Computed values

We ran GW (G0W0@HSE06) on Ge4SSeTe2 (space group Cm, #8) (remark: doubtful) and found that its computed electronic band gap is 0.28 eV.